Simulation summary

DFT (r2SCAN) run on Ni3In (Pm-3m), ferromagnetic (111) sheets with alternating magnetization (remark: doubtful: the run may have ended in a false, metastable or unconverged electronic or spin state) finished: density of states within about 0.4 eV of the Fermi energy = 1.056 states/eV per atom, total energy relative to the FM-initialised calculation = 22.74 meV per Ni atom
PET-OMat-S (machine-learned potential) run on ZrSn2SSe5 (P3m1) (remark: doubtful: it includes the strain energy of another functional's geometry) finished: E_f = -0.70 eV/atom
DFT-PBEsol run on Sc5Ag4Cd (P4/mmm) finished: minimum optical phonon frequency ω_min at the Γ point (imaginary modes negative) = 51.21 cm-1
SevenNet-0 (machine-learned potential) run on In2Al3N3P2 (R3m) (remark: doubtful: it relaxed to a cell whose proportions differ from the given one's by over 8%) finished: single-crystal elastic constant C44 = 16.97 GPa, Poisson's ratio (Hill) = 0.379, theoretical Vickers hardness (Hv, empirical model) = 3.214 GPa, longitudinal sound speed in the polycrystalline material = 5.016 km s⁻¹, speed of sound (shear waves, polycrystal) = 2.214 km s⁻¹, Debye temperature from elastic wave velocities = 296.2 K
rMS-RPBEl run on Ti2Al2WRu3 (P4mm) finished: atomic volume = 14.4 Å^3/atom
AM05 run on BaTi2AlO6 (Cm) finished: net magnetic moment μ = 0.09 μB per atom
rev-vdW-DF2 run on CaNi2Sb2O4Se2 (I4/mmm), +2.4% [110] uniaxial strain finished: atomic volume = 16.6 Å^3/atom
DFT-PBEsol run on CrMn2AuN (P4/mmm) finished: degree of spin polarisation around EF = 16.61 %, largest atomic spin magnetic moment = 3.041 Bohr magnetons